{"formula": "rhombohedral HfWCSi", "sg": "R3m, No. 160", "xc": "PET-MAD-S 1.6 (machine-learned potential)", "elastic constant C44 [GPa]": 85.81, "Poisson's ratio (Hill average)": 0.303, "longitudinal speed of sound in a polycrystal [km/s]": 5.178, "transverse speed of sound in a polycrystal [km/s]": 2.752, "elastic Debye temperature [K]": 379.6}